Simulation summary

At the DFT-PBEsol level, CaCoAlSi2 (I-4m2) shows a lowest optical phonon at the zone centre (negative if imaginary) of 148.2 cm⁻¹.